L12 TiAl3 (space group Pm-3m), -3% uniaxial strain along [110] by r2SCAN => volume per atom 15.2 A^3/atom